DFT results

Within r2SCAN+rVV10, tetrakis(dimethylamido)titanium adsorbed on a full inhibitor layer of butanethiol (bound by BuSH → C4H9S* + ½ H2; 5.7 per nm²) on Ru(0001) (clean surface) (slab cell with a surface area of 1.57 nm²) is found to have a d_min(H_molecule–H_inhibitor) of 2.25 Å, a vertical position of the precursor's Ti atom relative to the topmost non-hydrogen atom of the unperturbed layer, positive above of 3.5 Å and a net QTAIM (Bader) charge of the adsorbed species of 0.02 e. Within r2SCAN+rVV10, bis(ethylcyclopentadienyl)ruthenium adsorbed on a full inhibitor layer of bis(dimethylamino)dimethylsilane (bound by SiMe2(NMe2)2 → SiC4H12N* + C2H6N*; 1.3 per nm²) on bare W(110) (1.48 nm² cell) is found to have a d_min(H_molecule–H_inhibitor) of 2.09 Å, a vertical position of the precursor's Ru atom relative to the topmost non-hydrogen atom of the unperturbed layer, positive above of 2.7 Å and a net QTAIM (Bader) charge of the adsorbed species of -0.01 e.